| Compound | Symmetry | Case | Method | Remark | Result |
|---|---|---|---|---|---|
| NO(ads) on surface-fluorinated α-phase Al₂O₃(0001) with 15.3 bridging F per 100 Å² | - | not dissociated, surface concentration 0.73E14 cm-2 | r²SCAN+rVV10 | - | E_def(surface) 0.00 eV; adsorbate distortion energy 0.00 eV; adsorbate-surface interaction energy relative to the deformed fragments -0.12 eV; nonlocal correlation contribution to the adsorption energy (dispersion) -0.08 eV; adsorption-induced change in zero-point energy 0.02 eV; highest harmonic wavenumber of the adsorbate 1955 cm^-1 |
| Co | P63/mmc | cleavage through a sheet of Sb on Co sites in the (0001) plane, 4.78 Sb per nm² or 1 per 4 primitive cells of the plane, neutral cell, cut between atomic planes 1.98 Å apart | PBEsol | this method missed its lab check | E_seg per Sb atom (bulk → relaxed cleavage surface, negative values weaken cohesion) -2.20 eV; relative change in relaxed cleavage energy compared with the pristine crystal -33.3 % |
| tetragonal CoNb₄P | P4/mcc, No. 124 | r2SCAN-relaxed structure | LAK | - | Sharvin conductance per unit area through the (001) plane 0.324 ×10¹⁵ S/m²; Sharvin conductance per unit area through the (100) plane 0.288 ×10¹⁵ S/m²; Sharvin conductance per unit area through the (110) plane 0.307 ×10¹⁵ S/m²; Sharvin conductance per unit area through the (101) plane 0.318 ×10¹⁵ S/m²; Sharvin conductance per unit area through the (111) plane 0.319 ×10¹⁵ S/m² |
| As-doped Cu(110) (one substitutional dopant, site 2.5 Å below the surface) | - | - | rev-vdW-DF2 | this method missed its lab check on pure metals | ΔE_sub (As from AsH₃(g) − 3/2 H₂(g), Cu to Cu(s)) -0.46 eV; segregation energy relative to the equivalent site 3.7 Å below the surface (negative if this site is favored) 0.04 eV |
| InGaZnO₄ in a low-density amorphous state at 5.53 g/cm³ | - | In atom (bonded to 4 O; to 5 O without the defect; 2.33 Å from the defect) at an O vacancy holding one H (charge +1; as H on metal; the missing O was bonded to 1 In, 1 Ga and 2 Zn; nearest metals Ga at 1.9 Å, Zn at 2.0 Å, In at 2.3 Å, Zn at 2.6 Å and Ga at 3.5 Å) | r2SCAN | not checked against measurements; a learned potential made the glass; without the cell's charged background, about 0.2 eV higher per unit of positive charge; with the core hole its sign may differ | In 1s binding energy shift in the initial-state approximation, relative to the In mean in the pristine film 0.62 eV; defect-induced initial-state shift in the In 1s binding energy of the same atom 0.56 eV |
| alpha-quartz SiO2 | P3221 | interstitial Si, net spin 0 μB at charge +2 and 1 μB at charge +1, in a metastable form at charge +1 | HISS | this method missed its lab check | transition level ε(2+/1+) measured from the VBM 5.56 eV; transition level ε(2+/1+) measured down from the CBM 3.42 eV |
| adlayer of Cp on Ni/Si-terminated NiSi(010) (axes b < a < c) | - | lateral cell area: 1.16 nm² | rev-vdW-DF2 | - | surface work function at 3.5 adsorbates/nm² 3.54 eV; mean Bader partial charge summed over each adsorbate, at 3.5 adsorbates per square nanometer -1.31 e |
| isolated neutral F–Re atom pair | - | lowest electronic state found, head-on collision, vs. center-of-mass energy | scalar-relativistic Hartree-Fock | not checked against measurements; lacks spin-orbit coupling, which matters here | minimum interatomic separation R_min in a collision at 1 eV 1.530 Å; minimum interatomic separation R_min in a collision at 3 eV 1.470 Å; minimum interatomic separation R_min in a collision at 10 eV 1.334 Å; minimum interatomic separation R_min in a collision at 30 eV 1.136 Å; minimum interatomic separation R_min in a collision at 100 eV 0.899 Å |
| gaseous MoCp2Me2 | - | name: bis(cyclopentadienyl)dimethylmolybdenum | ωB97M-V//ωB97X-D3(BJ) | - | proportion of Mo 4d character in the extra electron's orbital in the optimised anion structure 68 %; proportion of C 2p character in the extra electron's orbital in the optimised anion structure 25 %; √⟨r²⟩ of the excess-electron orbital at the anion's equilibrium structure 1.9 Å |
| gas-phase negative ion formation via e⁻ + GaCl₂(NH₂) → GaCl(NH₂) + Cl⁻ | - | - | B2GP-PLYP-D3(BJ)//ωB97X-D3(BJ) | not checked against measurements | thermochemical threshold E_th(0 K) 0.81 eV |
| interstitial hydrogen near the interfaces of SiO₂ with the two polar faces of GaN | - | z = 2.4 Å into the a-SiO₂ from interface 2, GaN N face (000-1) against amorphous SiO₂, coordination 1 O (q = +1) and 1 Ga (q = -1) | TASK | one site in one model; shallow levels aren't counted; its depth differs with its charge | q(E_F = E_VBM), GaN 1 e; equilibrium charge state with E_F at the conduction band edge of GaN -1 e |
| adlayer of NiCp on Si-terminated NiSi2(111) | - | lateral cell area: 1.54 nm² | r²SCAN+rVV10//rev-vdW-DF2 | not checked against measurements | ΔE_f per adsorbate at 0.7 nm^-2 vs. Ni(s), CH₄(g), H₂(g), mean 5.22 eV; ΔE_f per adsorbate at 1.3 nm^-2 vs. Ni(s), CH₄(g), H₂(g), mean 5.18 eV; ΔE_f per adsorbate at 2.0 nm^-2 vs. Ni(s), CH₄(g), H₂(g), mean 5.21 eV; ΔE_f per adsorbate at 2.6 nm^-2 vs. Ni(s), CH₄(g), H₂(g), mean 5.19 eV; ΔE_f per adsorbate at 3.9 nm^-2 vs. Ni(s), CH₄(g), H₂(g), mean 5.93 eV |
| isolated neutral B–Cs atom pair | - | most stable electronic state found within the spin-unrestricted approach | scalar-relativistic r²SCAN | - | number of spin-up minus spin-down electrons with the atoms 2.2 Å apart 2; number of spin-up minus spin-down electrons with the atoms 2.4 Å apart 2 |
| vapor-phase GeH₃(CF₃) splitting into neutral GeH₃ and CF₃ fragments | - | - | CCSD(T)//ωB97X-D3(BJ) | not checked against measurements | energy required to break the bond at T = 0 K 3.30 eV |
| H₃O⁺-mediated In–Sb bond hydrolysis in In(OH)₂(H₂O)–SbH₂ (InSb cluster model) in aqueous solution | - | 3 additional explicit water molecules, 1 M etchant, hydrolysis | ωB97M-V/SMD//B3LYP-D4 | this method missed its lab check; the metal has fewer neighbors than in many solids, so may react far more easily than its film; the metal may hold too few waters; ωB97M-V's barriers on metals are below measured ones | gas-phase electronic component of the free-energy barrier at 25 °C 189.8 kJ/mol; continuum solvation contribution to the Gibbs energy of activation at 25 °C -45.4 kJ/mol; ZPE contribution to ΔG‡ at 25 °C -20.4 kJ/mol; thermal enthalpy part of the Gibbs energy barrier at 25 °C -0.1 kJ/mol; ΔG‡ − ΔH‡ at 25 °C (entropic term, −TΔS‡) 0.6 kJ/mol |
| deposition of solid Rh from RhH(PF₃)₄ vapor and 1/4 equiv of CH₃CH₂OH gas with release of 4 PF₃, 1/2 CH₄ and 1/4 H₂O as gases | - | - | rev-vdW-DF2 | this method missed its lab check, putting depositions too far uphill | E_elec(products) − E_elec(reactants) 1.47 eV; Gibbs reaction energy at 200 °C, all gases at 1 bar each -1.31 eV; Gibbs reaction energy at 300 °C, all gases at 1 bar each -1.84 eV; Gibbs reaction energy at 400 °C, all gases at 1 bar each -2.37 eV |
| amorphous In-Ga-Zn oxide (In:Ga:Zn = 4:1:1) | - | In atom (bonded to 6 O; 3.45 Å from the defect) at interstitial H (charge +1; as a hydroxyl; nearest metals In at 2.4 Å, In at 2.8 Å, In at 2.8 Å, In at 2.9 Å and Ga at 3.0 Å) | HSE06 on r²SCAN geometries | such values missed their lab check, which had only other elements; a learned potential made the glass | nuclear quadrupole interaction constant C_Q(¹¹⁵In) -151 MHz |
| HNMe2 adsorbed on Mo(110), with half a layer of O in threefold hollows (2×1) | - | not dissociated, surface concentration 0.89E14 cm-2 | r²SCAN+rVV10 | - | min. d(N–Mo), adsorbate N to surface Mo 2.38 Å; shortest hydrogen bond donated by the adsorbate's N-H group, H···O distance 2.23 Å; largest change in C–N bond distance upon adsorption 0.029 Å |
| otherwise hydrogen-terminated Si(001) 2x1 surface | - | reaction GeCl4(g) → GeCl3* + Cl* (dissociative adsorption) at the two atoms of one dimer (bare Ge and bare Ge), lateral cell area of 2.36 nm² | rev-vdW-DF2//r²SCAN+rVV10 | r2SCAN+rVV10 missed its lab check on barriers | surface reaction barrier from the adsorbed reactant, E_act 0.16 eV; transition-state energy relative to the separated reactants -0.26 eV; reverse reaction barrier 2.10 eV; overall reaction barrier, maximum energy rise from any state to a subsequent state 0.16 eV |
| H-covered Si(001)-2×1 with rebonded SB steps | - | reaction H* + H* → H2(g) (recombinative desorption) at the two atoms of the upper terrace's last dimer (Si-H and Si-H), lateral cell area of 4.73 nm² | r²SCAN+rVV10 | a bare dimer is flat rather than buckled in some state | d(H–H) at the TS (bond formed) 0.92 Å; TS bond length of the shorter of the two Si–H bonds that are cleaved 1.72 Å; R(Si-H) in the transition-state geometry, longer of the two bonds broken 2.18 Å; lower bound on the imaginary frequency of the transition state 683 cm^-1 |
| cubic aluminium phosphide | - | Coᵢ defect | r²SCAN with HSE06 band edges | a lower state may be missing | zero-phonon line for hole capture in charge state 0 1.74 eV; Franck-Condon shift d_FC for capture of a hole by a center of charge 0 0.32 eV; spectral width of the emission at room temperature (h⁺ capture, initial q = 0) 0.32 eV |
| Hf₀.₅Zr₀.₅O₂:(Ta,N) in the polar Pca2₁ phase, 6.25% cation-site Ta and 3.12% anion-site N | - | zero external stress, random alloy modelled by one Hf₁₅Zr₁₅Ta₂O₆₂N₂ SQS | r2SCAN | not checked against measurements | mean electronic dielectric constant 5.03 |
| GaN (P63mc) with Te on 1.39% of the N sites (6.1×10²⁰ cm⁻³) | - | periodic array of neutral dopants, at the undoped r2SCAN lattice, no spin-orbit coupling | TASK on r²SCAN geometries | not checked against measurements | E_F relative to the CB edge (undoped host, rigid bands, equal number of added electrons) 0.943 eV; rigid-band density of states at the Fermi level of the undoped host at the same electron concentration 1.3e+21 per eV per cm³ |
| reaction ScCp3(g) + 3 Al(C2H5)3(g) → Al3Sc(s) + 3 CpH(g) + 9 C2H4(g) + 3 H2(g) | - | - | rev-vdW-DF2 | this method missed its lab check, putting depositions too far uphill | E_elec(products) − E_elec(reactants) 9.37 eV; Gibbs reaction energy at 200 °C, all gases at 1 bar each 1.23 eV; Gibbs reaction energy at 300 °C, all gases at 1 bar each -0.23 eV; Gibbs reaction energy at 400 °C, all gases at 1 bar each -1.66 eV |